First-principles data

MgZr2In (P4/mmm) by HISS => V/N 21.8 Å^3/atom
ScCo2AlGa (Cmmm), 1 + 1 superlattice by DFT-PBEsol => V/N 14.8 Å^3/atom
TaNiP (Pnma) by DFT-r2SCAN => V/N 12.8 Å^3/atom
WFePt2 (P4/mmm) by DFT (LDA) => V/N 13.9 Å^3/atom